[PET-OMat-S (machine-learned potential)] HfRhGe (P-62m, #189), (10-10) biaxial strain, ε_∥ = +3%, ε_⊥ = 0: energy relative to the unstrained cell = 32.52 meV/atom, mean in-plane stress, positive in tension = 9.694 GPa
[PET-OMAD-S (machine-learned potential)] RhCuAl2 (P4/mmm, #123), biaxially strained by +2% in the (001) plane: energy relative to the unstrained cell = 3.644 meV/atom, mean in-plane stress, positive in tension = 2.182 GPa
[optB88-vdW] Cs2NaInCl6 (Fm-3m, #225), biaxially strained by +1.6% in the (001) plane: energy relative to the unstrained cell = 2.393 meV/atom, mean in-plane stress, positive in tension = 0.773 GPa
[MACE-MPA-0 (machine-learned potential)] Cu3Au3Sn2 (P-6m2, #187), biaxially strained by +0.8% in the (10-10) plane: energy relative to the unstrained cell = 0.227 meV/atom, mean in-plane stress, positive in tension = 0.266 GPa
[DFT-LDA] TaSiC2 (Pm, #6), biaxially strained by -2% in the (001) plane (remark: doubtful): energy relative to the unstrained cell = 13.52 meV/atom
[DFT (PBEsol)] Y3CdAlS7 (P63, #173), biaxially strained by +1.5% in the (0001) plane: energy relative to the unstrained cell = 2.435 meV/atom, mean in-plane stress, positive in tension = 1.334 GPa
[r2SCAN meta-GGA] TiSi3O8 (P-4m2), +2% uniaxial strain along [001], other dimensions held: energy relative to the unstrained cell = 4.043 meV/atom, uniaxial stress, positive in tension = 3.466 GPa
[CHGNet 0.3.0 (machine-learned potential)] W2MoS5Se, sheet, +1% uniaxial strain along a shortest lattice vector: energy relative to the unstrained cell = 0.634 meV/atom, uniaxial stress, positive in tension = 0.684 N/m
[PET-OMat-S (machine-learned potential)] Ti2HfCN2 (Immm), -1.6% biaxial strain in the (100) plane: energy relative to the unstrained cell = 8.821 meV/atom, mean in-plane stress, positive in tension = -8.475 GPa
[rigid-ion Morse (force field)] SnSi3O8 (C2/m, #12), (010) biaxial strain, ε_∥ = -3%, ε_⊥ = 0: energy relative to the unstrained cell = 36.21 meV/atom, mean in-plane stress, positive in tension = -22.77 GPa
[DFT (PBEsol)] RuNiSi2 (P21, #4), biaxially strained by +1% in the (001) plane: energy relative to the unstrained cell = 2.620 meV/atom, mean in-plane stress, positive in tension = 3.592 GPa
[PET-OMat-S (machine-learned potential)] Ti4CN3 (C2/m, #12), (001) biaxial strain, ε_∥ = +2.4%, ε_⊥ = 0: energy relative to the unstrained cell = 20.72 meV/atom, mean in-plane stress, positive in tension = 13.47 GPa
[rev-vdW-DF2] HfPtS4 (P2/m, #10), biaxially strained by -3.6% in the (100) plane (remark: doubtful): energy relative to the unstrained cell = 25.89 meV/atom
[DFT (PBEsol)] Nb2AsP (Pc, #7), biaxially strained by -3% in the (001) plane: energy relative to the unstrained cell = 33.02 meV/atom, mean in-plane stress, positive in tension = -10.99 GPa
[CHGNet 0.3.0 (machine-learned potential)] FeSe (P63/mmc, #194), -0.75% uniaxial deformation along [1-100]: energy relative to the unstrained cell = 0.166 meV/atom, uniaxial stress, positive in tension = -0.515 GPa
[DFT (PBE)] In2PbP2 (Cmcm, #63), +0.8% uniaxial deformation along [100]: energy relative to the unstrained cell = 0.557 meV/atom, uniaxial stress, positive in tension = 0.857 GPa
[PET-OMat-S (machine-learned potential)] Zr6CN5 (P2/m), +1.2% uniaxial strain along [100]: energy relative to the unstrained cell = 1.764 meV/atom, uniaxial stress, positive in tension = 3.811 GPa
[DFT (PBE)] GaAl4P5 (I-4m2, #119), biaxially strained by +0.5% in the (001) plane: energy relative to the unstrained cell = 0.391 meV/atom, mean in-plane stress, positive in tension = 0.635 GPa
[PET-OMat-S (machine-learned potential)] Ru3Ir (P-3m1, #164), (11-20) biaxial strain, ε_∥ = +2%, ε_⊥ = 0: energy relative to the unstrained cell = 24.78 meV/atom, mean in-plane stress, positive in tension = 13.54 GPa
[MACE-MPA-0 (machine-learned potential)] Ba2TiTaO6 (P4/mmm, #123), biaxially strained by -1.2% in the (100) plane: energy relative to the unstrained cell = 3.529 meV/atom, mean in-plane stress, positive in tension = -3.499 GPa
[PET-OMAD-S (machine-learned potential)] GeSSe (Cc, #9), -3% uniaxial deformation along [001]: energy relative to the unstrained cell = 2.697 meV/atom, uniaxial stress, positive in tension = -0.981 GPa
[rigid-ion Morse (force field)] MgZn3O4 (P3m1, #156), (10-10) biaxial strain, ε_∥ = -1.5%, ε_⊥ = 0: energy relative to the unstrained cell = 5.063 meV/atom, mean in-plane stress, positive in tension = -4.759 GPa
[MACE-MPA-0 (machine-learned potential)] CoNi5Al6 (P2/m), -0.8% biaxial strain in the (001) plane: energy relative to the unstrained cell = 1.179 meV/atom, mean in-plane stress, positive in tension = -1.961 GPa
[PET-OMAD-S (machine-learned potential)] Sn2GeSeTe2 (P-3m1, #164), biaxially strained by +0.8% in the (0001) plane: energy relative to the unstrained cell = 0.525 meV/atom, mean in-plane stress, positive in tension = 0.386 GPa